Simulation summary

Crystal; Space group; Method; Net moment [μB/atom]
LiTi17Ta3C14O10; P-3m1; DFT-r2SCAN; 0.0
Mg₆Zr₂C; R3̄m, #166; DFT-r2SCAN; 0.0
La₃AgO₆; P2/m, #10; HSEsol; 0.0
SnIrBr₅; P2₁, #4; DFT-r2SCAN; 0.0
Li₂MgHfZrN₄; R3m, #160; DFT-r2SCAN; 0.0
LuGe; Cmcm; DFT-r2SCAN; 0.0
Ir₅Sn₄Po₂; P3̄m1, #164; DFT-r2SCAN; 0.0
W₅Al₈; I4/m, #87; DFT-r2SCAN; 0.0